- Cu-Ga compound CuGa5 [P21/m]: r2SCAN wavelength (dip in reflectance) 620 nm, reflectance (dip in reflectance) 70 %
- Hf-Nb-Ir compound HfNbIr6 [P4/mmm]: r2SCAN wavelength (dip in reflectance) 740 nm, reflectance (dip in reflectance) 49 %